According to r2SCAN meta-GGA, the (100) surface of beta-BiFeO3 (Pnma) (8.3 Å film) (remark: not the ground state) has an IP of 5.32 eV.